{"formula": "Al2PdLi", "sg": "Fm-3m, #225", "xc": "PET-OMAD-S (machine-learned potential)", "polycrystalline longitudinal sound velocity [km s⁻¹]": 5.700, "v_t (polycrystal) [km s⁻¹]": 3.006, "Θ_D (elastic) [K]": 417.0}
{"formula": "rock-salt YSe", "sg": "Fm-3m, #225", "xc": "PET-OMAD-S (machine-learned potential)", "polycrystalline longitudinal sound velocity [km s⁻¹]": 4.246, "v_t (polycrystal) [km s⁻¹]": 1.996, "Θ_D (elastic) [K]": 235.1}